First-principles data

| Formula | Space group | Case | Functional | Seebeck coefficient at 600 K (doping 1e+18 per cm³) [μV/K] | Seebeck coefficient at 600 K (doping 1e+19 per cm³) [μV/K] | Seebeck coefficient at 600 K (doping 1e+20 per cm³) [μV/K] |
|---|---|---|---|---|---|---|
| Ca3SiO | Imma | n-type carriers | HSE06+SOC | -451 | -265 | -109 |